Calculated properties

Compound, Space group, Method, Bulk modulus [GPa]
orthorhombic Nb₃Mo₃NiAl, Pmm2, PET-OMat-S (machine-learned potential), 185